At the binary-encounter-Bethe (BEB) theory on Hartree-Fock orbitals with an ωB97M-V threshold level, gaseous AlCl (name: aluminium monochloride) (remark: not checked against measurements) shows a total electron ionization cross section at 70 eV of 6.65 Å², a total electron ionization cross section at 100 eV of 6.10 Å², a total electron ionization cross section at 200 eV of 4.46 Å², a total electron ionization cross section at 500 eV of 2.45 Å² and a total electron ionization cross section at 1000 eV of 1.45 Å².
According to binary-encounter-Bethe (BEB) theory on Hartree-Fock orbitals with an ωB97M-V threshold, gaseous TeCl(NEtMe) (name: chloro(ethylmethylamido)tellurium) (remark: not checked against measurements) has a total electron ionization cross section at 70 eV of 18.0 Å², a total electron ionization cross section at 100 eV of 17.3 Å², a total electron ionization cross section at 200 eV of 13.4 Å², a total electron ionization cross section at 500 eV of 7.68 Å² and a total electron ionization cross section at 1000 eV of 4.62 Å².
According to binary-encounter-Bethe (BEB) theory on Hartree-Fock orbitals with an ωB97M-V threshold, gaseous BMeI2 (name: diiodo(methyl)borane) (remark: not checked against measurements) has a total electron ionization cross section at 70 eV of 14.7 Å², a total electron ionization cross section at 100 eV of 13.6 Å², a total electron ionization cross section at 200 eV of 10.1 Å², a total electron ionization cross section at 500 eV of 5.58 Å² and a total electron ionization cross section at 1000 eV of 3.31 Å².
At the binary-encounter-Bethe (BEB) theory on Hartree-Fock orbitals with an ωB97M-V threshold level, gaseous CoOI2 (name: diiodooxocobalt) (remark: not checked against measurements; its ionization threshold is unsure; Hartree-Fock's electronic state may differ from DFT's; a ground state's spin is unsure) shows a total electron ionization cross section at 70 eV of 13.4 Å², a total electron ionization cross section at 100 eV of 12.7 Å², a total electron ionization cross section at 200 eV of 10.0 Å², a total electron ionization cross section at 500 eV of 5.97 Å² and a total electron ionization cross section at 1000 eV of 3.67 Å².
At the binary-encounter-Bethe (BEB) theory on Hartree-Fock orbitals with an ωB97M-V threshold level, gaseous RuO(OH) (name: hydroxooxoruthenium) (remark: not checked against measurements; Hartree-Fock's electronic state may differ from DFT's; a ground state's spin is unsure) shows a total electron ionization cross section at 70 eV of 7.94 Å², a total electron ionization cross section at 100 eV of 8.09 Å², a total electron ionization cross section at 200 eV of 6.95 Å², a total electron ionization cross section at 500 eV of 4.36 Å² and a total electron ionization cross section at 1000 eV of 2.72 Å².
At the binary-encounter-Bethe (BEB) theory on Hartree-Fock orbitals with an ωB97M-V threshold level, gaseous MoF2(NH2) (name: amidodifluoromolybdenum) (remark: not checked against measurements; Hartree-Fock's electronic state may differ from DFT's) shows a total electron ionization cross section at 70 eV of 8.25 Å², a total electron ionization cross section at 100 eV of 8.54 Å², a total electron ionization cross section at 200 eV of 7.46 Å², a total electron ionization cross section at 500 eV of 4.74 Å² and a total electron ionization cross section at 1000 eV of 2.97 Å².
At the binary-encounter-Bethe (BEB) theory on Hartree-Fock orbitals with an ωB97M-V threshold level, gaseous Pd(CO)3 (name: tricarbonylpalladium) (remark: not checked against measurements; Hartree-Fock's electronic state may differ from DFT's) shows a total electron ionization cross section at 70 eV of 12.8 Å², a total electron ionization cross section at 100 eV of 13.1 Å², a total electron ionization cross section at 200 eV of 11.3 Å², a total electron ionization cross section at 500 eV of 7.15 Å² and a total electron ionization cross section at 1000 eV of 4.46 Å².
According to binary-encounter-Bethe (BEB) theory on Hartree-Fock orbitals with an ωB97M-V threshold, gaseous RuS (name: ruthenium monosulfide) (remark: not checked against measurements; Hartree-Fock's electronic state may differ from DFT's) has a total electron ionization cross section at 70 eV of 10.1 Å², a total electron ionization cross section at 100 eV of 9.46 Å², a total electron ionization cross section at 200 eV of 7.27 Å², a total electron ionization cross section at 500 eV of 4.20 Å² and a total electron ionization cross section at 1000 eV of 2.53 Å².
According to binary-encounter-Bethe (BEB) theory on Hartree-Fock orbitals with an ωB97M-V threshold, gaseous Hf(OMe)4(PH3) (name: tetramethoxo(phosphine)hafnium) (remark: not checked against measurements; Hartree-Fock's electronic state may differ from DFT's) has a total electron ionization cross section at 70 eV of 25.3 Å², a total electron ionization cross section at 100 eV of 25.2 Å², a total electron ionization cross section at 200 eV of 20.6 Å², a total electron ionization cross section at 500 eV of 12.4 Å² and a total electron ionization cross section at 1000 eV of 7.56 Å².
At the binary-encounter-Bethe (BEB) theory on Hartree-Fock orbitals with an ωB97M-V threshold level, gaseous ZnMe(dmae) (name: (2-dimethylaminoethoxo)(methyl)zinc) (remark: not checked against measurements) shows a total electron ionization cross section at 70 eV of 19.0 Å², a total electron ionization cross section at 100 eV of 19.0 Å², a total electron ionization cross section at 200 eV of 15.8 Å², a total electron ionization cross section at 500 eV of 9.76 Å² and a total electron ionization cross section at 1000 eV of 6.08 Å².
According to binary-encounter-Bethe (BEB) theory on Hartree-Fock orbitals with an ωB97M-V threshold, gaseous CFI2 (name: fluorodiiodomethyl radical) (remark: not checked against measurements) has a total electron ionization cross section at 70 eV of 12.2 Å², a total electron ionization cross section at 100 eV of 11.5 Å², a total electron ionization cross section at 200 eV of 8.78 Å², a total electron ionization cross section at 500 eV of 5.03 Å² and a total electron ionization cross section at 1000 eV of 3.02 Å².
According to binary-encounter-Bethe (BEB) theory on Hartree-Fock orbitals with an ωB97M-V threshold, gaseous V(O)H (name: hydridooxovanadium) (remark: not checked against measurements; Hartree-Fock's electronic state may differ from DFT's) has a total electron ionization cross section at 70 eV of 5.62 Å², a total electron ionization cross section at 100 eV of 5.58 Å², a total electron ionization cross section at 200 eV of 4.68 Å², a total electron ionization cross section at 500 eV of 2.91 Å² and a total electron ionization cross section at 1000 eV of 1.81 Å².
According to binary-encounter-Bethe (BEB) theory on Hartree-Fock orbitals with an ωB97M-V threshold, gaseous Ru(C2H4)(CO)4 (name: tetracarbonyl(ethylene)ruthenium) (remark: not checked against measurements; Hartree-Fock's electronic state may differ from DFT's) has a total electron ionization cross section at 70 eV of 19.4 Å², a total electron ionization cross section at 100 eV of 19.7 Å², a total electron ionization cross section at 200 eV of 16.6 Å², a total electron ionization cross section at 500 eV of 10.3 Å² and a total electron ionization cross section at 1000 eV of 6.35 Å².
According to binary-encounter-Bethe (BEB) theory on Hartree-Fock orbitals with an ωB97M-V threshold, gaseous Ru(CO)4(PF3) (name: tetracarbonyl(trifluorophosphine)ruthenium) (remark: not checked against measurements; Hartree-Fock's electronic state may differ from DFT's) has a total electron ionization cross section at 70 eV of 18.2 Å², a total electron ionization cross section at 100 eV of 19.1 Å², a total electron ionization cross section at 200 eV of 16.9 Å², a total electron ionization cross section at 500 eV of 10.8 Å² and a total electron ionization cross section at 1000 eV of 6.79 Å².
According to binary-encounter-Bethe (BEB) theory on Hartree-Fock orbitals with an ωB97M-V threshold, gaseous Mo(CO)2(PF3) (name: dicarbonyl(trifluorophosphine)molybdenum) (remark: not checked against measurements; Hartree-Fock's electronic state may differ from DFT's) has a total electron ionization cross section at 70 eV of 15.5 Å², a total electron ionization cross section at 100 eV of 15.9 Å², a total electron ionization cross section at 200 eV of 13.6 Å², a total electron ionization cross section at 500 eV of 8.57 Å² and a total electron ionization cross section at 1000 eV of 5.35 Å².
According to binary-encounter-Bethe (BEB) theory on Hartree-Fock orbitals with an ωB97M-V threshold, gaseous SiF2(NMe2) (name: (dimethylamido)difluorosilicon) (remark: not checked against measurements) has a total electron ionization cross section at 70 eV of 11.2 Å², a total electron ionization cross section at 100 eV of 11.3 Å², a total electron ionization cross section at 200 eV of 9.52 Å², a total electron ionization cross section at 500 eV of 5.86 Å² and a total electron ionization cross section at 1000 eV of 3.62 Å².